Formula	Symmetry	Method	Remark	top zone-centre optical mode [cm-1]
L10 FeNi	P4/mmm	PET-OMat-S (machine-learned potential)	without LO-TO splitting	283